DFT results

| crystal | symmetry | case | functional | surface energy [J m-2] |
|---|---|---|---|---|
| LiSr2ReN4 | P21/m | (10-1) surface | r2SCAN+rVV10 | 0.68 |
| BaPd2S4 | P21/m | (20-1) surface | DFT-r2SCAN | 0.40 |
| Mn3Pt5 | Cmmm | (111) surface | DFT-r2SCAN | 2.04 |
| ZrMnIr | Imma | (001) surface | DFT-r2SCAN | 2.31 |
| In7Pd8Zr | Pm-3m, #221 | (111) face | DFT-r2SCAN | 1.12 |
| CdAuPr | P-62m, #189 | (20-21) face | DFT-r2SCAN | 1.00 |
| CdGaSbS | R3m | (01-18) surface | r2SCAN+rVV10 | 0.61 |
| Heusler Zn2AuAg | - | (110) face | DFT-r2SCAN | 0.95 |
| Mn2CuO6 | P-31m, #162 | (2-1-12) face | DFT-r2SCAN | 0.99 |
| PrZnGa3 | I-4m2 | (110) surface | DFT-r2SCAN | 0.87 |
| Hf2CuGe2 | P4/mbm | (310) surface | DFT-r2SCAN | 1.43 |
| Pd5La | P6/mmm, #191 | (11-21) face | DFT-PBEsol | 1.51 |
| Al2Ag5Mg | I4/mmm, #139 | (312) face | DFT-r2SCAN | 1.05 |
| Bi3Pt2Sb | P2_1, #4 | (010) face | DFT-r2SCAN | 0.65 |
| Al3Ra3N5 | C2/c, #15 | (20-1) face | DFT-r2SCAN | 0.86 |
| Pd5Sr4As3 | P-6m2, #187 | (10-13) face | DFT-r2SCAN | 0.93 |